* gas-phase dissociation Sn(nBu)Cl3 → Sn(nBu)Cl2 + Cl: r²SCAN-D4//ωB97X-D3(BJ) (remark: not checked against measurements) bond dissociation energy at 0 K 3.71 eV
* reaction MoH2(cyclo[CCHCHCHCH])(Cp)* → MoH2(Cp)* + cyclo[CCHCHCHCH]* on Mo(111): RPBE//rev-vdW-DF2 (remark: this method puts whole depositions too far uphill) reaction energy (each species adsorbed separately) -0.60 eV